DFT results

1. LaTa₃W₂MoS₁₂ (P2₁/m), gap: HSE06, wavelength: 343, thickness: 500: r2SCAN with spin-orbit coupling, by independent particles and with the shift to HSE06's gap, where absorption reaches 1 per μm threshold energy hν for an absorption coefficient of 1 per μm including the spin-orbit interaction 1.56 eV